DFT results

W2Se3S (space group Cm), +1.5% biaxial strain in the (100) plane
functional: GW (G₀W₀@PBE)
computed energy gap: 1.2 eV

Pd3Ni4Ge4Si (space group No. 107), +2% biaxial strain in the (001) plane
functional: PBEsol
computed energy gap: 0.0 eV